Within rev-vdW-DF2, subsurface interstitial O under the Al-terminated NiAl(100) surface (the most weakly bound atom of an adsorbed layer of 4.5 O atoms/nm² (3 per cell), with the others left on the surface, most stable site up to 2.15 Å deep) (remark: this method missed its lab check on pure metals; the layer reconstructs the surface, and other reconstructions may be lower; a host atom moved far off its site) is found to have an energy relative to O on the surface of 1.93 eV.
Within BEEF-vdW on rescaled rev-vdW-DF2 geometries, O at a subsurface interstitial site of the Al/Co-terminated CoAl(110) surface (3 O* per cell, areal density 4.4 nm⁻², weakest-binding one moved to its minimum-energy site 2.15–4.3 Å under the surface, other O* staying adsorbed) (remark: the same calculation in rev-vdW-DF2 missed its lab check on pure metals; magnetic, but relaxed without spin) is found to have an energy relative to O on the surface of 3.19 eV.
Cu(111) with subsurface interstitial O (5 O* per cell, areal density 9.9 nm⁻², weakest-binding one moved to its minimum-energy site 2.15–4.3 Å under the surface, other O* staying adsorbed) was studied in RPBE on rescaled rev-vdW-DF2 geometries (remark: the same calculation in rev-vdW-DF2 missed its lab check on pure metals; the layer reconstructs the surface, and other reconstructions may be lower; a whole plane shifted sideways, so it may depend on the slab's size; metastable, as a structure with a displaced host atom lies lower; reference state: metastable, as a structure with a displaced host atom lies over 1 eV lower), where its energy relative to O on the surface equals -0.44 eV.